Computed values

| compound | symmetry | case | method | remark | result |
|---|---|---|---|---|---|
| Ca₅Sr₄Ba₄ | I4/m | - | vdW-DF2 | - | density of states within about 0.4 eV of the Fermi energy 1.662 states/eV per atom |
| Ni₂FeMn | P4/mmm | cobalt atom occupying a nickel lattice site, 1 of 16 replaced | optPBE-vdW | - | density of states within about 0.4 eV of the Fermi energy 1.099 states/eV per atom; net spin magnetic moment per cell 0.000 Bohr magnetons; largest local magnetic moment (spin contribution) 2.770 Bohr magnetons |
| CaRuGa2 | R-3m | - | r2SCAN+SOC | - | density of states within about 0.4 eV of the Fermi energy 0.459 states/eV per atom |
| Fe2PtPdNi8 | P4/mmm | neutral Ni-on-Pt antisite, 48-atom cell | r2SCAN | - | density of states within about 0.4 eV of the Fermi energy 0.791 states/eV per atom; spin polarisation near the Fermi level -59.01 %; net spin magnetic moment per cell 50.55 Bohr magnetons; largest local magnetic moment (spin contribution) 3.216 Bohr magnetons |
| phi-AgIn2 | I4/mcm | V substituting for In, 1 in 16 | MS0 | - | density of states within about 0.4 eV of the Fermi energy 0.403 states/eV per atom; spin polarisation near the Fermi level 5.46 %; net spin magnetic moment per cell 3.072 Bohr magnetons; largest local magnetic moment (spin contribution) 2.620 Bohr magnetons |
| NiTi₂ | Fd3̄m | indium atom occupying a titanium lattice site (6-fold site), 1 of 16 replaced | optB88-vdW | - | density of states within about 0.4 eV of the Fermi energy 1.425 states/eV per atom |
| Au₄Ca₃Ge₂ | C2/m | - | r2SCAN+SOC | - | density of states within about 0.4 eV of the Fermi energy 0.408 states/eV per atom |
| GaMn₃Hf₂ | P6₃/mmc | - | r2SCAN+SOC | - | density of states within about 0.4 eV of the Fermi energy 0.844 states/eV per atom |
| MnMoV₂ | P4/mmm | neutral molybdenum monovacancy, periodic cell with 32 atoms | HSE06 | - | density of states within about 0.4 eV of the Fermi energy 0.521 states/eV per atom |
| BiSc₂S | R3̄m | - | HISS | - | density of states within about 0.4 eV of the Fermi energy 0.367 states/eV per atom |
| hexagonal TiB₂ | - | ruthenium atom occupying a titanium lattice site, 1 of 8 replaced | HSE06 | - | density of states within about 0.4 eV of the Fermi energy 0.202 states/eV per atom |
| Ir₆FeMo | P4/mmm | neutral molybdenum monovacancy, periodic cell with 32 atoms | PBEsol | not the ground state | density of states within about 0.4 eV of the Fermi energy 0.927 states/eV per atom; spin polarisation near the Fermi level 10.82 %; largest local magnetic moment (spin contribution) 2.717 Bohr magnetons |
| Bi₅Ba₈Se | I4̄ | - | PBEsol | - | density of states within about 0.4 eV of the Fermi energy 0.650 states/eV per atom |
| CoMg₄ | C2/c | - | WC | - | density of states within about 0.4 eV of the Fermi energy 0.568 states/eV per atom; spin polarisation near the Fermi level -33.40 %; largest local magnetic moment (spin contribution) 1.006 Bohr magnetons |
| Sn₂Ni | Fm3̄m | neutral nickel self-interstitial, periodic cell with 24 atoms | HSE06 | - | density of states within about 0.4 eV of the Fermi energy 0.312 states/eV per atom |
| rhombohedral MoB₂ | - | selenium atom occupying a boron lattice site (site 1 of 2), 1 of 16 replaced | r2SCAN+SOC | - | density of states within about 0.4 eV of the Fermi energy 0.252 states/eV per atom |
| Fe₈Mo₃Nb | P3m1 | manganese atom occupying an iron lattice site (site 4 of 4), 1 of 24 replaced | HISS | - | density of states within about 0.4 eV of the Fermi energy 0.315 states/eV per atom; spin polarisation near the Fermi level 31.70 %; net spin magnetic moment per cell 67.16 Bohr magnetons; largest local magnetic moment (spin contribution) 3.268 Bohr magnetons |
| γ'-MoC | P6₃/mmc | titanium atom occupying a molybdenum lattice site (site 1 of 2), 1 of 16 replaced | PBEsol | - | density of states within about 0.4 eV of the Fermi energy 0.495 states/eV per atom |
| Mo₃Nb | Fm3̄m | manganese atom occupying a molybdenum lattice site (next to 8 Mo), Mn doping level: 8.33% | HSE06 | doubtful | density of states within about 0.4 eV of the Fermi energy 0.374 states/eV per atom |
| In₂CuNi₂ | P3̄m1 | - | PBEsol | - | density of states within about 0.4 eV of the Fermi energy 0.578 states/eV per atom |
| Mo7Ag | P4/mmm | - | r2SCAN | - | density of states within about 0.4 eV of the Fermi energy 0.789 states/eV per atom |
| Al₂Cu₂NiPtTi₂ | P4̄m2 | neutral aluminum-on-nickel antisite defect, periodic cell with 32 atoms | r2SCAN | - | density of states within about 0.4 eV of the Fermi energy 0.404 states/eV per atom |
| PtSi2 | Pnnm | Al substituting for Si, 1 in 16 | r2SCAN | - | density of states within about 0.4 eV of the Fermi energy 0.321 states/eV per atom |
| In₆Pd₆Ca | C2/m | neutral indium monovacancy (14-fold site), periodic cell with 26 atoms | PBEsol | - | density of states within about 0.4 eV of the Fermi energy 0.459 states/eV per atom |
| Nb₂Hf₂CN₂ | Imm2 | - | PBEsol | - | density of states within about 0.4 eV of the Fermi energy 0.411 states/eV per atom |
| Sn₅Ge₉ | Imm2 | - | MGGAC | - | density of states within about 0.4 eV of the Fermi energy 0.028 states/eV per atom |
| YCr2O6 | P-31m | Ni substituting for Cr, 1 in 6 | vdW-DF | - | density of states within about 0.4 eV of the Fermi energy 0.430 states/eV per atom; spin polarisation near the Fermi level 96.48 %; net spin magnetic moment per cell 6.995 Bohr magnetons; largest local magnetic moment (spin contribution) 1.488 Bohr magnetons |
| PtIr₃Ge₄ | Pm | antimony atom occupying a germanium lattice site (next to 4 Ir and 2 Pt), 1 of 16 replaced | HSE06 | - | density of states within about 0.4 eV of the Fermi energy 0.190 states/eV per atom |
| InCu₄Au | F4̄3m | germanium atom occupying an indium lattice site, 1 of 4 replaced | PBEsol | - | density of states within about 0.4 eV of the Fermi energy 0.359 states/eV per atom |
| AlIn₇Ba₂ | P4̄m2 | neutral indium-on-aluminum antisite defect, periodic cell with 40 atoms | MS-PBEl | - | density of states within about 0.4 eV of the Fermi energy 0.295 states/eV per atom |
| Rh₃IrMg₄ | R3̄m | neutral iridium monovacancy, periodic cell with 32 atoms | r2SCAN+SOC | - | density of states within about 0.4 eV of the Fermi energy 0.699 states/eV per atom |
| Mg2RuPt9 | P4/mmm | Pd substituting for Ru, 1 in 4 | r2SCAN | - | density of states within about 0.4 eV of the Fermi energy 0.905 states/eV per atom |